DFT results

trigonal MgZn₃O₄ (No. 156)
functional: SevenNet-l3i5 (machine-learned potential)
volume per atom: 12.4 Å3/atom

monoclinic SnPbGeSi₃N₈ (No. 6)
functional: PET-OMat-S (machine-learned potential)
volume per atom: 12.9 Å3/atom